First-principles data

formula	symmetry	case	functional	remark	result
aluminum nitride	P63mc	wurtzite structure, in uniaxial strain normal to (10-10), lateral lattice held	RPBE	not checked against measurements	ideal strength under uniaxial strain (first maximum of the true stress) 39.7 GPa; critical engineering strain ε_c at peak tensile stress 17.2 %
aluminum	Fm-3m	in uniaxial strain normal to (111), lateral lattice held	DFT-r2SCAN	not checked against measurements; in r2SCAN an instability sets in before the peak	ideal strength under uniaxial strain (first maximum of the true stress) 12.7 GPa; critical engineering strain ε_c at peak tensile stress 21 %; ideal strength divided by the uniaxial-strain modulus 0.081
silicon nitride	P63/m	β-Si3N4-type structure, in uniaxial strain normal to (0001), lateral lattice held	RPBE	not checked against measurements	ideal strength under uniaxial strain (first maximum of the true stress) 54.1 GPa; critical engineering strain ε_c at peak tensile stress 27 %
alumina	R-3c	corundum-type structure, in uniaxial strain normal to (11-20), lateral lattice held	RPBE	not checked against measurements; in r2SCAN an instability sets in before the peak	ideal strength under uniaxial strain (first maximum of the true stress) 33.6 GPa; critical engineering strain ε_c at peak tensile stress 15 %
hafnium oxide	P21/c	baddeleyite structure, axes a < b < c, β = 100°, in uniaxial strain normal to (001), lateral lattice held	DFT-r2SCAN	not checked against measurements	ideal strength under uniaxial strain (first maximum of the true stress) 17.3 GPa; critical engineering strain ε_c at peak tensile stress 6.8 %; ideal strength divided by the uniaxial-strain modulus 0.061
iridium	Fm-3m	in uniaxial strain normal to (110), lateral lattice held	DFT-r2SCAN	not checked against measurements; in r2SCAN an instability sets in before the peak	ideal strength under uniaxial strain (first maximum of the true stress) 45.8 GPa; critical engineering strain ε_c at peak tensile stress 15 %; ideal strength divided by the uniaxial-strain modulus 0.064
silica	P3121	α-quartz structure, in uniaxial strain normal to (0001), lateral lattice held	HSE06 on r²SCAN geometries	not checked against measurements; another distortion may set in much earlier	theoretical strength in uniaxial strain estimated at the r2SCAN peak-stress strain 63.8 GPa
gallium oxide	C2/m	β-gallia-type structure, axes b < c < a, β = 104°, in uniaxial strain normal to (001), lateral lattice held	DFT-PBEsol	not checked against measurements; in r2SCAN an instability sets in before the peak	ideal strength under uniaxial strain (first maximum of the true stress) 28.7 GPa; critical engineering strain ε_c at peak tensile stress 12 %